r²SCAN gives Hf2Ir (Fd-3m) a width of the photon-energy range with indefinite permittivity of 0.00 eV, a C*ab of 5, a CIELAB lightness of 76, a redness (a*) of 5, a b* of 0.0 and a lowest principal plasma energy of 1.91 eV.
Meep, on r2SCAN+U with the gap of HSE06 predicts that CrTi2V2O8 (P1) (gap: HSE06, wavelength: 193, period: 100, width: 36, height: 150) has an extinction ratio of the wire-grid polariser at a wavelength of 193 nm of 38.2 dB and a wire-grid transmittance T at λ = 193 nm of 16 %.
r²SCAN gives triclinic Tl2Ba2Bi2Mg11F34 (No. 2) a density of 5.06 g/cm3, an energy above the lowest-energy combination of other phases of 30 meV per atom and a cohesive energy of 4.72 eV atom⁻¹.
r²SCAN predicts that TiPdSn (P63mc) has a calculated minimum direct band gap of 0.45 eV.
anisotropic Eliashberg theory in r2SCAN gives rhombohedral tungsten carbide (W9C4) (No. 155) a Tc (anisotropic Eliashberg, r2SCAN) of 3.2 K.
r²SCAN predicts that rhombohedral calcium rhodium aluminum arsenide (CaRhAl4As2) (No. 166) has a magnetization M of 0.00 μB/atom.
r²SCAN predicts that the (211) surface of Y2InSi2 (P4/mbm) has an E_surf of 1.02 J m-2.
Kwant, on bands from HSE06 with spin-orbit coupling predicts that tetragonal ZnGa2SiAs4 (No. 82) (donors: 5, acceptors: 5, bias: 0.3) has a tunneling current density at 0.3 V reverse bias of 4.4 log₁₀ of A/cm², a zero-bias tunneling resistance of -4.1 log₁₀ of Ω cm² and a peak forward tunneling current density of 2.4 log₁₀ of A/cm².
HSE predicts that monoclinic palladium platinum selenide (Pd3Pt5Se8) (No. 6) has a V/N of 19.7 Å³ per atom.
Boltzmann equation in the hybrid HSE06 gives orthorhombic copper palladium oxide (CuPd3O4) (No. 53) (temperature: 300) (remark: without scattering by spins) a direction-averaged lattice thermal conductivity κ_lat at 300 K from the HSE06 phonon BTE of 74.21 W m-1 K-1, a smallest eigenvalue of κ_lat (HSE06, phonon BTE, T = 300 K) of 67.41 W m-1 K-1 and a κL,max/κL,min at 300 K (HSE06, BTE) of 1.15.
HSE gives cubic Cs2Zn2(SO4)3 (No. 198) a calculated Eg of 6.37 eV.
Boltzmann equation in r2SCAN gives chalcopyrite-type CuPN2 (temperature: 300) a BTE-calculated mean phonon thermal conductivity κph at 300 K using the r²SCAN functional of 15.09 W m-1 K-1, a minimum over directions of the r2SCAN lattice thermal conductivity (LTC) at 300 K of 14.1 W m-1 K-1, a max/min LTC anisotropy at 300 K (DFT-r2SCAN + BTE) of 1.21, a r2SCAN Boltzmann-equation mean phonon linewidth relative to frequency at 300 K of 2.36 % and a wave-like tunneling fraction of the lattice thermal conductivity at 300 K from the Boltzmann transport equation with r2SCAN of 2.13 %.
r²SCAN gives the (010) surface of triclinic ordered Ba0.25Sr0.75WON2 (No. 1) an E_surf of 1.85 J m-2.
HSE predicts that chalcopyrite magnesium germanium phosphide has a V/N of 22.0 Å³ per atom.
Boltzmann equation in the hybrid HSE06 predicts that CuMg5O6 (C2/m) (temperature: 300) has an average fractional linewidth Γ/ω at T = 300 K from the HSE06 phonon BTE of 0.97 % and a wave-like tunneling fraction of κL at 300 K from the Boltzmann transport equation with HSE06 of 3.43 %.
r²SCAN predicts that rhombohedral magnesium metaborate (No. 148) has a ΔEf of -2.66 eV atom⁻¹.
Boltzmann equation in the hybrid HSE06 gives monoclinic calcium lanthanum tantalum oxide (Ca2LaTaO6) (No. 4) (temperature: 300) a direction-averaged lattice thermal conductivity κ_lat at 300 K from the HSE06 phonon BTE of 1.91 W m-1 K-1, a smallest eigenvalue of κ_lat (HSE06, phonon BTE, T = 300 K) of 1.82 W m-1 K-1, a κL,max/κL,min at 300 K (HSE06, BTE) of 1.11, an average fractional linewidth Γ/ω at T = 300 K from the HSE06 phonon BTE of 4.22 % and a wave-like tunneling fraction of κL at 300 K from the Boltzmann transport equation with HSE06 of 29.00 %.
r²SCAN predicts that tetragonal Rb2CdGeTe4 (No. 121) (temperature: 300) has a κL along c at 300 K (r2SCAN-BTE) of 1.25 W m-1 K-1.
r²SCAN predicts that Ca5Ti3Ta4N12 (P-3m1) has a density of 7.45 g/cm3, a cohesive energy of 6.28 eV atom⁻¹ and a density of states at the Fermi level of 0.298 per eV per atom.
r2SCAN+rVV10 predicts that the (20-1) surface of Sr2Mg2Sb3 (C2/m) has an E_surf of 0.70 J m-2.
r²SCAN predicts that HfTaWB2 (P4/mbm) has a magnetization M of 0.00 μB/atom.
r²SCAN predicts that cubic nickel gallium germanide (NiGaGe) (No. 216) has a lowest Grüneisen coefficient of Brillouin-zone-centre vibrations with frequencies exceeding 50 cm⁻¹ of 2.20, a mode Grüneisen parameter of the highest-frequency zone-center phonon of 2.30, a frequency shift per unit pressure of the highest Gamma-point phonon of 4.34 cm⁻¹ per GPa, a maximum zone-center phonon frequency without the nonanalytic correction of 224 cm^-1, a pressure slope dν/dP of the highest-wavenumber Raman band of 4.34 cm⁻¹ per GPa and a bulk modulus B under hydrostatic conditions of 118 GPa.
r2SCAN+U gives monoclinic lithium copper titanium oxide (Li5Cu3Ti4O12) (No. 12) a shear modulus μ of 55 GPa and an elastic modulus (E) of 143 GPa.
HSE predicts that monoclinic Cs2Hg3SiTe6 (No. 15) has a calculated Eg of 1.60 eV.